With r2SCAN on r2SCAN+rVV10 geometries, we obtain for one He atom in non-crystalline SiCN hydrogenated to 21 at.% H (cell formula Si$_{46}$N$_{32}$C$_{26}$H$_{28}$) (at the bottleneck of one simulation cell, in a ring of 10 Si, 6 C and 4 N atoms, centered 1.73 Å from the nearest atom of the unperturbed glass, shortest contact He–H 1.93 Å) (remark: not checked against measurements; the glass is a bond-switching model) a percolation barrier for permeation through the glass, measured from the free gas of 0.24 eV and an overall diffusion barrier along the optimal minimum-energy path (MEP) through the glass, referenced to the lowest-energy site of 0.23 eV.
With r2SCAN meta-GGA, we obtain for InP [F-43m] (in compression along [110], other stresses relaxed) a transverse strain ε$_{⊥}$ orthogonal to [001] and the load under an applied compressive strain of 0.8% of 0.0 %, a transverse strain ε$_{⊥}$ orthogonal to [001] and the load under an applied compressive strain of 2% of 0.0 %, a transverse strain ε$_{⊥}$ orthogonal to [001] and the load under an applied compressive strain of 4% of 0.1 %, a transverse strain ε$_{⊥}$ orthogonal to [001] and the load under an applied compressive strain of 6% of 0.1 %, a transverse strain ε$_{⊥}$ orthogonal to [001] and the load under an applied compressive strain of 8% of 0.2 % and a transverse strain ε$_{⊥}$ orthogonal to [001] and the load under an applied compressive strain of 10% of 0.3 %.
Calculations on the band of the Si-H stretch of SiH bonded to Ge and two Si (one mode per cell) at the reacting site before the step Cl* + H* → HCl(g) (at two bonded surface atoms (Ge-Cl and Ge-H)) on otherwise H-terminated Si(110) (1.3 nm² surface cell) with DFT (PBEsol) (remark: not checked against measurements) yield an absolute IR intensity A per cell (E-field perpendicular to the surface) of 4.7 km/mol.
Calculations on amorphous Si$_{3}$N$_{4}$ with NH$_{2}$ and NH (rearranged, 6.9 HF adsorbed per nm²) (1.16 nm² supercell) with r2SCAN+rVV10 (remark: a rebuilt layer, which a real surface needn't reach; one patch of a glass that a learned potential made) yield a Bader charge state (average net charge) of newly added F attached to 1 Si of -0.88 e and a r(F-Si), average bond length for added F atoms bonded to 1 Si of 1.609 angstrom.
With LAK on r2SCAN geometries, we obtain for a Zn atom (with a share of the trapped electrons; neighbours O at 1.93, 2.00 and 2.00 Å; nearest metal In at 2.49 Å; 2.43 Å from the defect) at interstitial H (charge -1; as a hydroxyl; nearest metals Zn at 2.4 Å, In at 2.7 Å, In at 2.8 Å, Zn at 2.9 Å and In at 2.9 Å) in low-density amorphous structure of InGaZnO$_{4}$ at 4.75 grams per cubic centimetre (remark: such values missed their lab check; a learned potential made the glass; metals trap two of the electrons, and in HSE06 such forms are almost never as stable as charge +1; includes a lasting rearrangement of the glass) a ⁶⁷Zn NQCC (C_Q) of -17.0 MHz and a η (EFG) of 0.39.
With ωB97M-V/SMD//B3LYP-D4, we obtain for the first transition state in the aqueous oxidation of the Ge-Si bond of GeH(OH)2-SiH3 (a cluster model of SiGe) by H2O2 (3 further explicit waters, etchant at 1 mol/L, multistep oxidation; at this point: Si-O forms and 2 H transfers) a Ge-Si WBO (bond to leaving group) of 0.89, a partial charge on the central Ge from IAO population analysis of 0.92 e and a leaving Si atom charge (IAO) of 0.58 e.
Calculations on the gas-phase reaction In(hmds)3 → In(hmds)2 + hmds (hmds: bis(trimethylsilyl)amido) with a collision-limit estimate on ωB97M(2)//PBE0-D3(BJ) (remark: not checked against measurements) yield a log10 of an upper bound on the high-pressure rate constant in s⁻¹ at 200 °C of -15.0, a log10 of an upper bound on the high-pressure rate constant in s⁻¹ at 300 °C of -8.3 and a log10 of an upper bound on the high-pressure rate constant in s⁻¹ at 400 °C of -3.5.
Calculations on a C-for-O substitution in Dy$_{2}$O$_{3}$ (dysprosium oxide) [Ia$\bar{3}$] (μ_C = 0 eV and μ_O = 0 eV, referenced to the elements) with r2SCAN with HSE06 band edges (remark: the guest's 4f shell is frozen; not checked against measurements) yield a defect formation energy at mid-gap of 8.75 eV.
With r2SCAN+rVV10, we obtain for the reaction RuCp2 → C10H9Ru* + H* (by C-H scission, with the H going to the surface's N; RuCp2 = bis(cyclopentadienyl)ruthenium) at a full inhibitor layer of butanethiol (bound by BuSH → C4H9S* + ½ H2; 5.6 per nm²), less one molecule per cell, on bare TiN(100) slab (surface cell area 1.78 nm²) (remark: not checked against measurements; a higher saddle may lie on the way; an unconfirmed saddle; other bonds change too; the reference layer relaxed to a lower form) an apparent barrier (transition state vs. separated reactants) of 3.24 eV, a transition-state energy relative to the adsorbed state of 3.78 eV and an increase in TS energy caused by the inhibitor, relative to the uninhibited surface, each at its best site of 3.01 eV.
Calculations on a surface W atom (bonded to 10 W, and to Mo of the adsorbate; level with the adsorbate-free surface's top heavy atom) beside reacted MoF6 (split into F4Mo (on W) and 2 × F (on W)) on pristine W(110) (surface concentration Γ = 0.88 nm⁻²) with r2SCAN+rVV10 (remark: other products may be lower) yield a smallest bonded W–W distance of 2.67 angstrom, a max. W-W bond distance of 3.26 angstrom and a length of the W-Mo bond to the adsorbed species of 2.49 angstrom.
With rev-vdW-DF2, we obtain for free-standing GaS monolayer with an O adatom a most stable charge state for E$_{F}$ at midgap of 0.00 e.
With r2SCAN meta-GGA, we obtain for Ta substitution for Si at the Σ11 (113)[1$\bar{1}$0] symmetric tilt GB in fluorite CoSi$_{2}$ (solute coverage of one atom per 0.94 nm²) (remark: not checked against measurements; the host has moments that may be an artifact; the fracture surfaces are metastable) a Rice-Wang change in work of separation per solute atom, solute at its most stable site on either fracture surface (negative if embrittling) of -0.08 eV, a work of separation with solute minus that without, per area (solute at the most stable site of either fracture surface) of -0.01 J/m² and a fracture-surface segregation energy, lowest over the sites of both surfaces, relative to substitutional solute in bulk CoSi$_{2}$ (negative = attractive) of -0.67 eV.
With r2SCAN+rVV10, we obtain for H2 adsorbed on bare bixbyite Y2O3(111) (coverage 0.52 per nm², intact) a surface deformation energy of 0.00 eV, a deformation energy of the adsorbate of 0.00 eV, an E$_{int}$ between the deformed adsorbate and surface of -0.17 eV, a nonlocal correlation contribution to the adsorption energy (dispersion) of -0.05 eV, a change in zero-point energy upon adsorption of 0.09 eV and a maximum adsorbate vibrational wavenumber (harmonic approximation) of 4210 cm^-1.
Calculations on a free-standing (101) film of 6 cation layers cut from polar orthorhombic (Pmn21) HfO2 (indexed on a 3.4 × 5.1 × 3.8 Å cell, with 1 × (OH⁻ added on the positive face and H⁺ added on the negative face) per 26 Å² cell, faces named by its polarization as cut) with r2SCAN+rVV10 (remark: not checked against measurements; the film left that phase as it relaxed, and what it became depends on the search) yield a mean Bader charge of the cations in cation layer 1 from the face the polarization points toward of 2.62 e, a mean Bader charge of the cations in cation layer 2 from the face the polarization points toward of 2.66 e, a mean Bader charge of the cations in cation layer 3 from the face the polarization points toward of 2.66 e, a mean Bader charge of the cations in cation layer 4 from the face the polarization points toward of 2.66 e, a mean Bader charge of the cations in cation layer 5 from the face the polarization points toward of 2.65 e and a mean Bader charge of the cations in cation layer 6 from the face the polarization points toward of 2.60 e.
With PBE0-D3(BJ)//ωB97X-D3(BJ), we obtain for the gas-phase dissociation Hacnac → acnac + H (parent molecule: 4-methylamino-3-penten-2-one, acnac: the neutral radical of the 4-methylamino-3-penten-2-onato ligand) (remark: not checked against measurements) a dissociation energy at 0 K of 4.01 eV.
Calculations on the reaction OH* + Hacac → acac* + H2O (Hacac = acetylacetone (enol)) on a-MoO$_{3}$ with 4.1 OH/nm² (Mo native oxide model) (surface cell area 1.46 nm²) with r2SCAN+rVV10 (remark: this method missed its lab check on barriers; one patch of a glass that a learned potential made) yield an apparent barrier (transition state vs. separated reactants) of -0.54 eV.